First-principles data

| Crystal | Case | Theory | Remark | Result |
|---|---|---|---|---|
| a-HfO2 (6.7 OH/nm²) | reaction O-H* + HfCl4 → O-HfCl3* + HCl at a full inhibitor layer of butyl(dimethylamino)dimethylsilane (bound by SiMe2(nBu)(NMe2) + H* → SiC6H15* + C2H7N; 2.5 per nm²), supercell area 1.19 nm², p_gas = 10 Pa | transition-state theory on r2SCAN+rVV10 | not checked against measurements; from a constrained structure, not a true saddle; one patch of a glass that a learned potential made; other bonds change too; the separated products may be too high; the top may be a constrained point on the way into the layer; with estimated vibrations | log10 of the site-normalized net reaction rate in s⁻¹ at 150 °C, with competing channels neglected -13.0; log10 of the site-normalized net reaction rate in s⁻¹ at 250 °C, with competing channels neglected -10.9; log10 of the site-normalized net reaction rate in s⁻¹ at 350 °C, with competing channels neglected -9.4 |
| bare W(110) | reaction MoCl5 → MoCl4* + Cl* at a full inhibitor layer of octylphosphonic acid (bound by OctPO3H2 → PC8H18O3* + ½ H2; 5.4 per nm²), 1.48 nm² cell, gas at 10 Pa | transition-state theory on rev-vdW-DF2//r2SCAN+rVV10 | not checked against measurements; an inhibitor lifts off the surface, over an unknown barrier; each molecule is taken to wait as the bound ion; from a constrained structure, not a true saddle; includes a rearrangement of the surface; the adsorbed precursor is ionized, so this holds only at about one per cell; the inhibitors move aside, over an unknown barrier; the top may be a constrained point on the way into the layer; with estimated vibrations | log10 of the site-normalized net reaction rate in s⁻¹ at 250 °C, with competing channels neglected -8.1; log10 of the site-normalized net reaction rate in s⁻¹ at 400 °C, with competing channels neglected -6.5; log10 of the site-normalized net reaction rate in s⁻¹ at 550 °C, with competing channels neglected -5.7 |
| α-cristobalite SiO2(101) with 4.9 Cl per nm² | reaction Cl* + Hf(MeCp)2Me(OMe) → Me* + Hf(MeCp)2Cl(OMe) (Hf(MeCp)2Me(OMe) = methoxo(methyl)bis(methylcyclopentadienyl)hafnium), 1.63 nm² cell, gas at 10 Pa | transition-state theory on optB88-vdW//r2SCAN+rVV10 | r2SCAN+rVV10 missed its lab check on sticking probabilities; a higher saddle may lie on the way; with estimated vibrations | log10 of the site-normalized net reaction rate in s⁻¹ at 150 °C, with competing channels neglected -9.3; log10 of the site-normalized net reaction rate in s⁻¹ at 250 °C, with competing channels neglected -8.5; log10 of the site-normalized net reaction rate in s⁻¹ at 350 °C, with competing channels neglected -7.9; log10 of the site-normalized net reaction rate in s⁻¹ at 450 °C, with competing channels neglected -7.5 |
| bare TiN(100) surface | reaction [C4H7O]* + Mo(CO)6 → [C4H7O]Mo(CO)5* + CO at a full inhibitor layer of butanal (bound by butanal → C4H7O* + ½ H2; 5.6 per nm²), less one molecule per cell,, supercell area 1.78 nm², p_gas = 10 Pa | transition-state theory on rev-vdW-DF2//r2SCAN+rVV10 | not checked against measurements; an unconfirmed saddle; with estimated vibrations | log10 of the site-normalized net reaction rate in s⁻¹ at 150 °C, with competing channels neglected -24.3; log10 of the site-normalized net reaction rate in s⁻¹ at 250 °C, with competing channels neglected -20.1; log10 of the site-normalized net reaction rate in s⁻¹ at 350 °C, with competing channels neglected -17.1 |